A Ga atom (bonded to 4 O; 2.45 Å from the defect) at interstitial H (charge +1; as a hydroxyl; nearest metals Ga at 2.4 Å, In at 2.7 Å, Ga at 3.3 Å, Zn at 3.5 Å and Ga at 3.7 Å) in low-density a-InGaZnO$_{4}$ model with ρ = 4.75 g·cm⁻³ was studied in r²SCAN (remark: not checked against measurements; a learned potential made the glass; without the cell's charged background, about 0.2 eV higher per unit of positive charge; with the core hole its sign may differ), where its Ga 1s XPS binding energy shift (initial-state approximation) referenced to the mean of all Ga sites in the defect-free film equals 0.56 eV and its Ga 1s binding energy shift without final-state effects, relative to the same atom in the absence of the defect equals 0.46 eV.